First-principles data

Calculations on N incorporated on the O sublattice in bixbyite Dy2O3 with DD-RSH-CAM (remark: the host's gap may be too wide; this method missed its lab check; 4f levels left out) yield a (3+/2+) CTL above the VBM of 2.14 eV, a (3+/2+) CTL below the CBM of 4.60 eV, a (2+/0) CTL above the VBM of 2.67 eV, a (2+/0) CTL below the CBM of 4.06 eV, a (0/-) CTL above the VBM of 3.49 eV and a (0/-) CTL below the CBM of 3.24 eV.